Simulation summary

Within PBEsol, a freestanding sheet of TiVO4 (strained +1.6% along both in-plane axes) is found to have an electronic density of states near the Fermi level (within about 0.2 eV) of 0.579 states/eV per atom, an electron spin polarization in an energy window around EF of 99.91 %, a maximum local spin moment of 0.775 μB, a strain energy Es of 6.872 meV atom⁻¹ and an average in-plane stress σ2D (+ tensile, − compressive) of 2.782 N/m. Within SevenNet-0 (machine-learned potential), 51R-carborundum is found to have an E_f of -0.28 eV per atom. When SiC (β, cubic, F-43m) is measured, the formation enthalpy is -65.3 kJ/mol (298 K). MgAl2SiO6 (P-3m1) ((0001) in-plane biaxial strain of +3%, no out-of-plane cell relaxation) was studied in LDA (VWN), where its electron effective mass equals 0.43 m₀. Within revPBE, LuYO3 (P3m1) is found to have a calculated E_gap of 4.27 eV. Within PET-OMat-S (machine-learned potential), HfWZr2Si4 (Pm) is found to have a lowest ω_opt(Γ) (< 0 if imaginary) of 107.4 cm-1. Within PBEsol, ReMoO6 (P4/nmm) is found to have an energy per atom referenced to the P4212 atomic arrangement of -11.40 meV atom⁻¹. Within rVV10, PdTi2GeSi2 (P4mm) (P = 4 GPa) is found to have an electronic density of states near the Fermi level (within about 0.4 eV) of 0.746 states/eV per atom. ordered Ga0.75In0.25Sb (P3m1) was studied in PBEsol (remark: doubtful), where its Hill shear modulus equals 24.86 GPa, its E_VRH equals 63.57 GPa, its C11 equals 81.67 GPa, its C12 equals 35.16 GPa, its C13 equals 23.55 GPa and its C33 equals 103.3 GPa. Na2TiMoO6 (R3) was studied in rev-vdW-DF2, where its calculated E_gap equals 2.09 eV. A freestanding sheet of GeSSe (strained +4% along both in-plane axes) was studied in HSE06, where its calculated direct gap Eg,dir equals 1.413 eV. B6N5Sb (R32) was studied in rev-vdW-DF2, where its crystal density equals 3.274 g/cm³, its average distance from each atom to its closest neighbor equals 1.548 angstrom, its lattice parameter a equals 4.741 angstrom, its c equals 20.06 angstrom and its avg. NN distance at the Sb site (3 neighbors) equals 1.961 angstrom. Within PBE, CdZn5O6 (Cm) ((100) in-plane biaxial strain of +2.4%, no out-of-plane cell relaxation) (remark: doubtful) is found to have a strain energy Es of 11.41 meV atom⁻¹.